Calculations on HgCd4S2Se3 (Cm) with HSE06 yield a calculated band gap of 1.1 eV.
With r²SCANh, we obtain for a neutral H interstitial in KBaCoH6 (F-43m) (36-atom cell) a calculated largest gap near EF of 1.788 eV, a calculated energy separation between the highest filled and lowest empty states of 0.931 eV, a net spin magnetization integrated over the cell of 1 μ_B and a largest single-site spin moment (m_max) of 0.772 μ_B.
With HSEsol, we obtain for orthorhombic CV2(110) surface (3.5 Å thin film) a calculated band gap of 0.0 eV. In the lab, bulk VC0.5 (alloy, orthorhombic, Pbcn) shows a band gap of 0 eV (a metal, no gap).
Calculations on a substitutional lead impurity at the tin site in ZnSnPAs (I212121) (10% Pb doping) with HSE06 yield an a-axis length of 5.766 Å, a lattice parameter b of 5.794 Å, a c-axis lattice parameter of 11.60 Å, an avg. dopant–NN distance (4 neighbors) of 2.642 Å and a per-atom volume change ΔV/V0 of 0.497 %.
With r²SCAN, we obtain for a substitutional cadmium impurity at the silver site (site 1 of 2) in Ag6InSb (P-6m2) (1 out of 18) an a-axis length of 6.093 Å, a c-axis lattice parameter of 4.762 Å, an avg. dopant–NN distance (12 neighbors) of 3.034 Å and a per-atom volume change ΔV/V0 of 1.054 %.
Calculations on WPd4 (I4/m) with r²SCAN yield an atomic volume of 15 Å³/atom.
Calculations on the (110) surface of HfNbMn2 (P4/mmm) (8.7 Å film) with LDA (remark: doubtful: it includes the strain energy of another functional's geometry) yield a surface energy σ of 2.8 J/m^2.
Calculations on neutral antisite magnesium on the lanthanum sublattice (13-fold site) in SrMg4La5 (P4/mmm) (supercell of 40 atoms) with r²SCAN yield a mean outward displacement of first-shell atoms from the defect site of -0.104 Å and a displacement d_max of the most displaced host atom of 0.272 Å.
With PBEsol+SOC, we obtain for Nb2CrMn(110) surface (Fm-3m) (10.8 Å thin film) a DOS within ~0.2 eV of EF of 0.896 states/eV per atom, a largest single-site spin moment (m_max) of 2.245 μ_B and a maximum absolute site-resolved orbital moment m_orb of 0.021 μ_B.
With HSE06, we obtain for Co3Pt2Cu7 (P2/m) a DOS within ~0.4 eV of EF of 0.282 states/eV per atom, a spin polarization near the Fermi level of -19.94 % and a largest single-site spin moment (m_max) of 2.198 μ_B.
Calculations on Sb substituting for Mo (site 3 of 4) in TaMo4Se10 (P1) (1 in 8) with rVV10 yield a substitution energy of 3.2 eV.
With PET-OMat-S (machine-learned potential), we obtain for L10 CoNi (P4/mmm) an atomic volume of 11 Å³/atom.
With GGA-PBEsol, we obtain for a neutral N vacancy in LaNi2GeN (C2/c) (30-atom cell) a DOS within ~0.4 eV of EF of 0.616 states/eV per atom.
Calculations on Ni3In4(110) surface (C2/m) (3.9 Å thin film) with r²SCAN yield a surface energy σ of 1.1 J/m^2.
With r²SCAN, we obtain for a (10-11) film of Cr2Pd2C (about 7 Å thick (on the ordered crystal's own axes), with Fe for the outermost Cr) a DOS within ~0.2 eV of EF of 0.693 states/eV per atom, a spin polarization near the Fermi level of 21.51 % and a largest single-site spin moment (m_max) of 2.723 μ_B.
Calculations on a substitutional hafnium impurity at the calcium site in Ca2Ni3GaSi4 (P-4m2) (1 out of 8) with OFR2 (remark: doubtful: it includes the strain energy of another functional's geometry) yield a substitution energy of -0.1 eV.
With GGA-PBEsol, we obtain for ZnCdV2O7 (C2) (remark: doubtful: the cell and its end members may not have kept one structure) an energy relative to the composition-weighted average of Cd2V2O7 and Zn2V2O7 in their C2/m forms of 7.511 meV atom⁻¹.
With r²SCAN, we obtain for Y8O3N (C222) a DOS within ~0.4 eV of EF of 0.627 states/eV per atom and an energy relative to the composition-weighted average of Y2O and Y2N in their I41/amd forms of -11.12 meV atom⁻¹.
With LDA, we obtain for a neutral carbon vacancy (next to 3 Mo and 3 Ta) in TaNbMo2C2 (P3m1) (vs. pure elements, 24 atoms/cell) (remark: doubtful: it includes the strain energy of another functional's geometry) an energy of formation of 2.7 eV.
Calculations on NaLiTe(100) surface (P4/nmm) (6.7 Å thin film) with sX-LDA yield an IP of 5.0 eV.
With LDA, we obtain for neutral antisite phosphorus on the arsenic sublattice (site 2 of 5) in Ga6Al2P3As5 (Pm) (vs. pure elements, 32 atoms/cell) (remark: doubtful: it includes the strain energy of another functional's geometry) an energy of formation of -0.2 eV.
With HSE06, we obtain for a substitutional rubidium impurity at the potassium site in K2SrCd2O4 (C2/m) (1 out of 6) a calculated largest gap near EF of 2.716 eV and a calculated energy separation between the highest filled and lowest empty states of 2.716 eV.
Calculations on YAgSSe(0001) surface (R-3m) (10.9 Å thin film) with r²SCAN yield an electron affinity χ of 4.4 eV.
Calculations on a (110)-oriented film of Ta4WRu (thickness ≈ 9 Å) with HSE06 yield a calculated band gap of 0.0 eV.